Calculated properties

Q: What does ωB97M-V//PBE0-D3(BJ) give for the gas-phase reaction Cu(hfac)2 + H2 → CuH(hfac) + Hhfac (hfac: hexafluoroacetylacetonato) (remark: not checked against measurements)?
A: The reaction enthalpy change, ΔH_rxn (298 K) is 148.7 kJ mol⁻¹, the Gibbs free energy of reaction at 298 K and 1 bar is 121 kJ mol⁻¹, the Gibbs free energy of reaction at 500 K and 1 bar is 100 kJ mol⁻¹ and the Gibbs free energy of reaction at 700 K and 1 bar is 79 kJ mol⁻¹.

Q: What does r2SCAN-D4//ωB97X-D3(BJ) give for the reaction Ga(C2H5)3(g) + Si2H6(g) → Ga(C2H5)2(SiH3)(g) + SiH3CH2CH3(g) (remark: not checked against measurements)?
A: The enthalpy change from reactants to products at 298 K is -27.3 kJ mol⁻¹.

Q: What does r2SCAN-D4//PBE0-D3(BJ) give for the gas-phase reaction GaCl2(NHtBu) → GaCl2(NH2) + Me2C=CH2 (remark: not checked against measurements)?
A: The reaction enthalpy change, ΔH_rxn (298 K) is 63.0 kJ mol⁻¹.

Task: estimate the optB88-vdW//PBE0-D3(BJ) result for the gas-phase reaction NbF3 → NbF2 + F (remark: not checked against measurements; a ground state's spin is unsure).
Answer: molar enthalpy of reaction at 298 K 580.4 kJ mol⁻¹

Task: estimate the ωB97M(2)//PBE0-D3(BJ) result for the gas-phase reaction SiCl3OCH(CH2N(CH3)2)(CH3) → CH3N(CH3)CH2CHCH2 + SiCl3OH (remark: not checked against measurements).
Answer: molar enthalpy of reaction at 298 K 79.6 kJ mol⁻¹

Q: What does optB88-vdW//PBE0-D3(BJ) give for the gas-phase reaction ZnI2 → ZnI + I?
A: The molar enthalpy of reaction at 298 K is 285.8 kJ mol⁻¹.

Q: What does ωB97M-V//PBE0-D3(BJ) give for the gas-phase reaction SeH(NH2) → Se + NH3 (remark: not checked against measurements)?
A: The reaction enthalpy change, ΔH_rxn (298 K) is 97.6 kJ mol⁻¹, the Gibbs free energy of reaction at 298 K and 1 bar is 65 kJ mol⁻¹, the Gibbs free energy of reaction at 500 K and 1 bar is 43 kJ mol⁻¹ and the Gibbs free energy of reaction at 700 K and 1 bar is 21 kJ mol⁻¹.

Task: estimate the PBE0-D3(BJ)//ωB97X-D3(BJ) result for the gas-phase ligand exchange HfCl4 + AlH3 → HfHCl3 + AlH2Cl (remark: not checked against measurements).
Answer: enthalpy change from reactants to products at 298 K 36.5 kJ mol⁻¹

Q: What does r2SCAN-D4//ωB97X-D3(BJ) give for gas-phase ligand exchange between TiCl4 and AlH3 to form TiHCl3 and AlH2Cl (remark: not checked against measurements)?
A: The enthalpy change from reactants to products at 298 K is 19.5 kJ mol⁻¹.

Q: What does r2SCAN+rVV10//PBE0-D3(BJ) give for the gas-phase reaction Rh(EtCp)(CO)2 → Rh(CO)2 + EtCp (remark: not checked against measurements)?
A: The molar enthalpy of reaction at 298 K is 366.1 kJ mol⁻¹.

Task: estimate the PBE0-D3(BJ)//ωB97X-D3(BJ) result for the oxidative addition Co(CH2CHCH2)(CO)2(g) + H2O(g) → CoH(CH2CHCH2)(OH)(CO)2(g) (remark: the same calculation in ωB97M-V missed its lab check on transition metals' reaction enthalpies; a species has a lower, rearranged form).
Answer: enthalpy change from reactants to products at 298 K 101.0 kJ mol⁻¹

Task: estimate the ωB97M-V//ωB97X-D3(BJ) result for the gas-phase oxidative addition Ru(acac)2(CO) + SiH4 → RuH(SiH3)(acac)2(CO) (acac: acetylacetonate) (remark: this method missed its lab check on transition metals' reaction enthalpies; a species has a lower, rearranged form).
Answer: enthalpy change from reactants to products at 298 K -1.0 kJ mol⁻¹, reaction free energy ΔG at 100 °C and 1 bar 53.7 kJ mol⁻¹, reaction free energy ΔG at 200 °C and 1 bar 68.3 kJ mol⁻¹, reaction free energy ΔG at 300 °C and 1 bar 82.7 kJ mol⁻¹ and reaction free energy ΔG at 400 °C and 1 bar 97.0 kJ mol⁻¹

Task: estimate the r2SCAN-D4//PBE0-D3(BJ) result for the gas-phase reaction V(NMe2)4 + HF → VF(NMe2)3 + HNMe2 (remark: not checked against measurements).
Answer: reaction enthalpy change, ΔH_rxn (298 K) -81.9 kJ mol⁻¹

Q: What does PBE0-D3(BJ) give for the gas-phase reaction SiMe4 + H2S → SiMe3(SH) + CH4 (remark: not checked against measurements)?
A: The reaction enthalpy change, ΔH_rxn (298 K) is -68.6 kJ mol⁻¹ and the ΔrS(298 K, 1 bar) is 9 J/(mol K).

Task: estimate the PW6B95-D3(BJ)//ωB97X-D3(BJ) result for the addition reaction OsO4 + SiH4 → OsO2(SiH3O)(OH) in the gas phase (remark: not checked against measurements).
Answer: enthalpy change from reactants to products at 298 K -202.9 kJ mol⁻¹

Task: estimate the ωB97M-V//PBE0-D3(BJ) result for the gas-phase reaction MoOBr → MoO + Br (remark: not checked against measurements).
Answer: molar enthalpy of reaction at 298 K 395.4 kJ mol⁻¹

Task: estimate the r2SCAN-D4//ωB97X-D3(BJ) result for the gas-phase protolysis MoF6 + CH3CH(CH3)OH → Mo(CH3CH(CH3)O)F5 + HF (remark: the same calculation in ωB97M-V missed its lab check on transition metals' reaction enthalpies).
Answer: enthalpy change from reactants to products at 298 K -35.8 kJ mol⁻¹

Q: What does ωB97M(2)//PBE0-D3(BJ) give for the gas-phase reaction Ta(nPr)F4 → TaHF4 + propene (remark: not checked against measurements)?
A: The reaction enthalpy change, ΔH_rxn (298 K) is 133.9 kJ mol⁻¹.

Q: What does ωB97M-V//PBE0-D3(BJ) give for the gas-phase reaction P(OtBu)3 + H2O → P(OH)(OtBu)2 + tBuOH (remark: not checked against measurements)?
A: The reaction enthalpy change, ΔH_rxn (298 K) is 0.7 kJ mol⁻¹, the Gibbs free energy of reaction at 298 K and 1 bar is -12 kJ mol⁻¹, the Gibbs free energy of reaction at 500 K and 1 bar is -22 kJ mol⁻¹ and the Gibbs free energy of reaction at 700 K and 1 bar is -32 kJ mol⁻¹.

Task: estimate the ωB97M-V//PBE0-D3(BJ) result for the gas-phase reaction Ge(tBu)Cl3 → GeHCl3 + Me2C=CH2 (remark: not checked against measurements).
Answer: reaction enthalpy change, ΔH_rxn (298 K) 130.4 kJ mol⁻¹, Gibbs free energy of reaction at 298 K and 1 bar 77 kJ mol⁻¹, Gibbs free energy of reaction at 500 K and 1 bar 39 kJ mol⁻¹ and Gibbs free energy of reaction at 700 K and 1 bar 2 kJ mol⁻¹

Task: estimate the r2SCAN-D4//PBE0-D3(BJ) result for the gas-phase reaction ZnMe2 + HF → ZnMeF + CH4 (remark: not checked against measurements).
Answer: reaction enthalpy change, ΔH_rxn (298 K) -109.1 kJ mol⁻¹

Q: What does rev-vdW-DF2//PBE0-D3(BJ) give for the gas-phase reaction cyclo[CH(CH3)CH2CH2CH2CH2CH2] → cyclo[C(CH3)CH2CH2CH2CH2CH] + H2 (remark: not checked against measurements)?
A: The molar enthalpy of reaction at 298 K is 100.5 kJ mol⁻¹.

Task: estimate the ωB97M-V//ωB97X-D3(BJ) result for the gas-phase abstraction TiCpCl3 + SiH3 → TiCpCl2 + SiH3Cl (remark: this method missed its lab check on transition metals' reaction enthalpies).
Answer: enthalpy change from reactants to products at 298 K -136.2 kJ mol⁻¹, reaction free energy ΔG at 100 °C and 1 bar -137.7 kJ mol⁻¹, reaction free energy ΔG at 200 °C and 1 bar -137.7 kJ mol⁻¹, reaction free energy ΔG at 300 °C and 1 bar -137.6 kJ mol⁻¹ and reaction free energy ΔG at 400 °C and 1 bar -137.4 kJ mol⁻¹

Task: estimate the optB88-vdW//PBE0-D3(BJ) result for the gas-phase reaction BH2OCH(CH2N(CH3)2)(CH3) → CH3CHCHN(CH3)CH3 + BH2OH (remark: not checked against measurements).
Answer: molar enthalpy of reaction at 298 K 74.3 kJ mol⁻¹